* surface obtained by adding 11.2 N atoms per nm² to bare Cu(110), recoil ejection of N from the surface, outermost N atom with 4 N-Cu bonds to the surface, 6.331 eV recoil along the outward surface normal, 0.72 nm² cell, 0 K, single trajectory: r2SCAN molecular dynamics local magnetic moment in the atomic spheres of the N at 5.9 fs 0.00 μ_B, local magnetic moment in the atomic spheres of the N at 12.77 fs 0.56 μ_B, local magnetic moment in the atomic spheres of the N at 20.36 fs 1.05 μ_B, local magnetic moment in the atomic spheres of the N at 33.13 fs 1.69 μ_B, local magnetic moment in the atomic spheres of the N at 48.68 fs 1.83 μ_B, local magnetic moment in the atomic spheres of the N at 65.52 fs 1.89 μ_B